Q: What does r²SCAN give for the Hf-O pair (Hf_Si–Oᵢ) in low quartz (silica) (charge 0, atom: Hf with 5 O at 1.92 to 2.14 Å, part of the defect)?
A: The ground-state Bader charge of Hf is 2.59 e.

Task: estimate the scalar-relativistic r2SCAN result for an isolated pair of neutral Sc and Cs atoms (lowest electronic state found, spin-unrestricted).
Answer: N↑ − N↓ at 1.3 Å separation 4, N↑ − N↓ at 1.4 Å separation 4, N↑ − N↓ at 1.6 Å separation 2, N↑ − N↓ at 1.8 Å separation 2, N↑ − N↓ at 2 Å separation 2 and N↑ − N↓ at 2.2 Å separation 2

Task: estimate the r2SCAN+rVV10 result for a bilayer of WSSe (Se-W-S from the bottom) on WSe2 with its upper layer shifted 1/6 of the cell's long diagonal from AbA AbA stacking (sites lettered from the bottom, anions in capitals, strained to a common lattice, AbA BcB is at 1/3) (remark: not checked against measurements).
Answer: energy relative to AbA BcB stacking 40.66 meV per unit cell, van der Waals gap (distance between facing atomic planes) 3.636 Å and potential step ΔV (upper minus lower vacuum) -706.2 mV

Q: What does rev-vdW-DF2 give for MoCp adsorbed on Si-terminated Mo5Si3(110) (remark: this method missed its lab check)?
A: The formation energy referenced to solid Mo and gas-phase CH₄ and H₂ is 4.21 eV.